First-principles data

## a-SiO2 terminated by OH at an areal density of 4.1 nm⁻², loss peak (mostly the C-H stretch of CH3 bonded to N) in the infrared difference spectrum (after less before, reacting groups only, field normal to the surface, 20 cm-1 line width) of the step O-H* + O-SiMe2(NMe2)* → (O)2SiMe2* + HNMe2 (earlier: SiMe2(NMe2)2 binds at O-H and loses NMe2 as HNMe2), 1.5 nm² supercell
r2SCAN+rVV10 results
remark: not checked against measurements; one small patch, and a learned potential made the glass; the product may have lower forms
infrared intensity lost (per cell, as that of one line of the same height): 13 km/mol

## hydroxylated α-Al2O3(0001), with 15.3 bridging OH per nm², loss peak (mostly the O-H stretch of OH bonded to two Al; the higher in wavenumber of 2 such) in the infrared difference spectrum (after less before, reacting groups only, field normal to the surface, 20 cm-1 line width) of the step O-H* + SiMe3Cl → O-SiMe3* + HCl, 1.4 nm² cell
r2SCAN+rVV10 results
remark: not checked against measurements; the product may have lower forms
infrared intensity lost (per cell, as that of one line of the same height): 29 km/mol

## (0001) surface of β-Si3N4 bearing 6.0 NH2 and 6.0 NH per square nanometer, loss peak (mostly the twist of NH2 bonded to two Si) in the infrared difference spectrum (after less before, reacting groups only, field normal to the surface, 20 cm-1 line width) of the step N-MoCl4* + NH3 → N-MoCl3(NH2)* + HCl (earlier: MoCl5 binds at N-H and loses Cl as HCl; one surface proton had also moved), 1.5 nm² supercell
r2SCAN+rVV10 results
remark: not checked against measurements; the product may have lower forms
infrared intensity lost (per cell, as that of one line of the same height): 58 km/mol

## otherwise H-covered Si(001)-2×1, loss peak (mostly the symmetric Ge-H stretch of GeH3 bonded to Ge) in the infrared difference spectrum (after less before, reacting groups only, field normal to the surface, 20 cm-1 line width) of the step GeH3* → GeH* + H2(g) (at the two atoms of one dimer (Ge-GeH3 and Ge-H)), 2.4 nm² cell
r2SCAN+rVV10 results
remark: not checked against measurements; this method's intensities are noisy on Si and Ge, and weak ones by twofold or more; the product may have lower forms
infrared intensity lost (per cell, as that of one line of the same height): 40 km/mol

## hydroxylated monoclinic HfO2(-111), with 2.3 terminal OH and 2.3 bridging OH per nm², loss peak (mostly the O-H stretch of OH bonded to Hf) in the infrared difference spectrum (after less before, reacting groups only, field normal to the surface, 20 cm-1 line width) of the step Mo(CO)6 → Mo(CO)5* + CO, 1.3 nm² cell
r2SCAN+rVV10 results
remark: not checked against measurements; the product may have lower forms
infrared intensity lost (per cell, as that of one line of the same height): 17 km/mol